First-principles data

molybdenum on the aluminum site near the a-Al$_{2}$O$_{3}$/1L-MoS$_{2}$ interface, 2.0 Å deep in the a-Al$_{2}$O$_{3}$ layer measured from interface 1, bonded to 4 O / HSE06+D3(BJ) (remark: one site in one model; the defect moves or rebonds away from this site; this method missed its lab check) / isotropic 95Mo hyperfine parameter at the most spin-polarized atom in charge state +2 77.2 MHz